DFT results

According to r2SCAN+rVV10, trigonal TiWMoSe6 in P3m1 has a formation energy of -0.83 eV/atom.